First-principles data

GAM run on Ge1 S4 Sn2 Zn1 [Pm, no. 6] (remark: doubtful: it includes the strain energy of another functional's geometry) finished: E_f = -0.31 eV atom⁻¹